First-principles data

1. Sn4InCu2Au (P-3m1), Ni-for-Cu substitution, 1 out of 8: MS-B86bl N(E) within ~0.4 eV of EF 0.420 states/eV per atom
2. LiTaCoGa (F-43m): r2SCAN+rVV10 heat of formation -0.28 eV atom⁻¹
3. RhAgRb2Cl6(1 1 0) slab (Fm-3m), 10.5 Å thin film: DFT-HSE06 theoretical Eg^dir 1.647 eV
4. GeC7 (Cm): DFT-r2SCAN mean atomic volume 7.2 Å³/atom
5. Mg2Pb2SnS5 (R-3m): DFT-HSE06 theoretical E_gap 0.37 eV
6. scrutinyite (PbO2), Co-for-Pb substitution, 1 out of 8: r2SCAN+rVV10 substitution energy E_sub 1.30 eV
7. TaOI2, isolated sheet: HISS theoretical maximum gap around the Fermi energy 2.310 eV, theoretical energy gap between occupied and unoccupied states 2.310 eV
8. Ba4As2S (Fd-3m): DFT-r2SCAN hole effective mass (harmonic mean over directions) 1.654 m_e
9. HfPTe(0 1 0) slab (Immm), 11.1 Å thin film: DFT (LDA) N(E) within ~0.2 eV of EF 0.095 states/eV per atom
10. InSc2N3 (Pmmn): PET-OMAD-S (machine-learned potential) mean atomic volume 11.6 Å³/atom
11. NbScSi (P4/nmm): r2SCAN+rVV10 N(E) within ~0.2 eV of EF 0.922 states/eV per atom
12. VHfSe3Te (Cm), isolated sheet, 1 layer thick: HISS theoretical E_gap 0.00 eV
13. SbGaS2Te(0 1 0) slab (Cc), 9.3 Å thin film: DFT-PBEsol mean nearest-neighbour distance 2.392 Å, separation of the film's two opposite outermost atomic planes 8.080 Å, shortest interatomic contact 2.222 Å
14. PdTa5(1 1 0) slab (P4/mmm), 4.6 Å thin film: DFT-PBEsol workfunction 4.66 eV
15. Zn2AgPd9 (P4/mmm), neutral Ag-on-Zn antisite defect, 48-site supercell: DFT-r2SCAN average outward movement of the atoms coordinating the defect site 0.043 Å, displacement d_max of the most displaced host atom 0.054 Å
16. YMg4Ca5 (P4/mmm): DFT-r2SCAN mean atomic volume 32.7 Å³/atom
17. Cu2NiMn(1 0 0) slab (I4/mmm), 5.3 Å thin film: DFT-r2SCAN workfunction 4.49 eV
18. Ga2CuInO4 (P-6m2): DFT-PBEsol shear modulus (VRH average) 65.04 GPa, E_VRH 170.6 GPa, elastic stiffness constant C11 242.3 GPa, elastic stiffness constant C12 92.44 GPa, elastic stiffness constant C13 73.76 GPa, elastic stiffness constant C33 420.8 GPa
19. Ta2WN3 (P-6m2), (11-20) surface, 5.8 Å film: DFT-HSE06 (remark: doubtful: it includes the strain energy of another functional's geometry) γ_surf 2.81 J/m^2
20. Tl13Na3K8 (R-3m): r2SCAN+SOC (remark: doubtful: the average over energy may be far from the value at the Fermi level itself, and can even change the other way) N(E) within ~0.4 eV of EF 0.336 states/eV per atom
21. Pd7V(1 0 0) slab (I4/mmm), 9.7 Å thin film: SevenNet-l3i5 (machine-learned potential) γ_surf 1.31 J/m^2
22. Al2CuCo2 (R-3m), Ga-for-Co substitution, 1 out of 14: PBEsol+DMFT largest local d moment surviving at long times in the paramagnet 0.515 μB, maximum instantaneous local moment of a d shell 1.502 μB
23. NiPdRu2Ge4 (Pm): HSE12 mean atomic volume 14.5 Å³/atom
24. CBiO3 (R-3m): HISS theoretical Eg^dir 2.955 eV
25. SnCu3(1 1 1) slab (Pm-3m), 8.8 Å thin film: SevenNet-l3i5 (machine-learned potential) γ_surf 0.70 J/m^2
26. BaInGa2Ge (C2): AM05 N(E) within ~0.2 eV of EF 0.286 states/eV per atom
27. Al2Ga2Mn3 (C2/m): DFT-HSE06 theoretical E_gap 0.00 eV
28. Al3InP2As2 (Cm): DFT-HSE06 theoretical maximum gap around the Fermi energy 2.143 eV, theoretical energy gap between occupied and unoccupied states 2.143 eV
29. Pt2FeW(1 1 0) slab (P4/mmm), 3.8 Å thin film: DFT-PBEsol γ_surf 2.67 J/m^2
30. GaFe8 (I4/mmm), neutral Fe vacancy (8-fold site), 27-site supercell, μ_Ga at the Ga-rich limit: PET-OMat-S (machine-learned potential) defect formation enthalpy ΔHf 2.12 eV
31. Mg2K2AsSb (P4mm): PET-OMat-S (machine-learned potential) bulk elastic modulus 24 GPa
32. TiCr3C2Si2 (P3m1), N substituting for C (next to 3 Cr and 3 Ti), 1 in 8: DFT-r2SCAN (remark: doubtful: it includes the strain energy of another functional's geometry) substitution energy E_sub -1.37 eV